Compound & Symmetry & Method & Remark & Result \\
\hline
KHBr2 & P6_3/mmc & r2SCAN+D3(BJ) & - & hole mass (harmonic mean over directions) 1.441 m_e \\
LiNaTeO4 & I-4 & GGA-PBEsol & doubtful & hole mass (harmonic mean over directions) 7.668 m_e \\
LaBa2O3F & P4/nmm & r2SCAN+D3(BJ)-ATM & - & hole mass (harmonic mean over directions) 1.269 m_e \\
Zr3Cd2O8 & C2/m & r²SCAN & doubtful & hole mass (harmonic mean over directions) 1.781 m_e \\
Mg4SiGeO8 & P3m1 & GGA-PBEsol & - & hole mass (harmonic mean over directions) 3.539 m_e; shear modulus (Hill average) 64.46 GPa; Young's modulus (Hill average) 163.0 GPa; highest zone-centre vibration of the computed cell 927.1 cm⁻¹; energy of mixing from Mg2SiO4 and Mg2GeO4 in the P-3m1 structure 1.180 meV/atom; Poisson's ratio (Hill average) 0.265 \\
ThHf2O3I6 & Cm & HSE06+D3(BJ) & - & hole mass (harmonic mean over directions) 0.390 m_e; shear modulus (Hill average) 24.41 GPa; Young's modulus (Hill average) 63.63 GPa; highest zone-centre vibration of the computed cell 495.0 cm⁻¹; energy of mixing from ThOI2 and HfOI2 in the R3m structure 17.95 meV/atom; Poisson's ratio (Hill average) 0.303 \\
Zn2CdMgS4 & I-42m & r²SCAN & - & hole mass (harmonic mean over directions) 0.487 m_e \\
LaBaO2Cl & P4mm & r²SCAN & doubtful: two programs disagree under PBEsol & hole mass (harmonic mean over directions) 4.282 m_e \\
Rb2AsCl5 & I4mm & MGGAC & doubtful & hole mass (harmonic mean over directions) 2.713 m_e \\
Ag2LiCsTe2 & P-3m1 & MS-PBEl & - & hole mass (harmonic mean over directions) 0.231 m_e \\
Cs2AsBr5 & I4mm & GGA-PBEsol & - & hole mass (harmonic mean over directions) 1.917 m_e; shear modulus (Hill average) 5.65 GPa; Young's modulus (Hill average) 14.26 GPa; elastic constant C11 15.38 GPa; elastic constant C12 5.52 GPa; elastic constant C13 8.12 GPa \\
Na3Ta2BiO9 & P-3m1 & r²SCAN & doubtful & hole mass (harmonic mean over directions) 1.529 m_e \\
CuKCs4O2S & P4/mmm & GGA-PBEsol & doubtful & hole mass (harmonic mean over directions) 2.013 m_e \\
NaSr2AsO & P4/mmm & GGA-PBEsol & - & hole mass (harmonic mean over directions) 0.171 m_e; shear modulus (Hill average) 40.78 GPa; Young's modulus (Hill average) 97.53 GPa; elastic constant C11 118.6 GPa; elastic constant C12 29.94 GPa \\
ZnCd3Te4 & R3m & rMS-RPBEl & - & hole mass (harmonic mean over directions) 0.185 m_e \\
AlZnScO4 & R3m & GGA-PBEsol & doubtful & hole mass (harmonic mean over directions) 1.753 m_e \\
AlInLi2Se2S2 & C2 & r2SCAN+D3(BJ) & - & hole mass (harmonic mean over directions) 0.621 m_e; highest zone-centre vibration of the computed cell 434.1 cm⁻¹; energy of mixing from Li2InAlSe4 and Li2InAlS4 in the I-4 structure 4.096 meV/atom \\
AgRb2Sb & Cmcm & vdW-DF-cx & doubtful & hole mass (harmonic mean over directions) 2.077 m_e \\
ZnHgCd2S3Se & Pm & TASK & - & hole mass (harmonic mean over directions) 0.440 m_e \\
Na2PbGeS4 & I-42m & r²SCAN & - & hole mass (harmonic mean over directions) 1.000 m_e; highest zone-centre vibration of the computed cell 380.3 cm⁻¹ \\
PbTl2HgBr4 & C2/m & r²SCAN & - & hole mass (harmonic mean over directions) 0.544 m_e \\
Zn2BeS2Se & I-4m2 & GGA-PBEsol & - & hole mass (harmonic mean over directions) 0.370 m_e; shear modulus (Hill average) 38.13 GPa; Young's modulus (Hill average) 98.65 GPa; elastic constant C11 138.5 GPa; elastic constant C12 36.21 GPa \\
AuYOSe & Cmme & r2SCAN+SOC & - & hole mass (harmonic mean over directions) 0.286 m_e \\
ZrCs2Br5I & I4mm & LDA & - & hole mass (harmonic mean over directions) 0.898 m_e \\
InAuAgBS4 & I-4 & PBEsol+D3(BJ) & - & hole mass (harmonic mean over directions) 0.720 m_e \\
MgK2I4 & I4/mmm & LAK & - & hole mass (harmonic mean over directions) 1.219 m_e \\
aluminum vanadate (AlVO4) & F-43m & r²SCAN & doubtful & hole mass (harmonic mean over directions) 1.808 m_e \\
CaSrBaTeO6 & Cm & HSE & doubtful & hole mass (harmonic mean over directions) 2.469 m_e \\
GeB2Se4 & I422 & r²SCAN & - & hole mass (harmonic mean over directions) 0.389 m_e \\
CsFr3Br4Cl4 & Amm2 & GGA-PBEsol & doubtful & hole mass (harmonic mean over directions) 2.202 m_e \\
Au2MgSiSe4 & Pmn2_1 & HSE & doubtful & hole mass (harmonic mean over directions) 0.633 m_e \\
SnZn2SiSb2P2 & P1 & LDA & - & hole mass (harmonic mean over directions) 0.164 m_e; highest zone-centre vibration of the computed cell 444.4 cm⁻¹ \\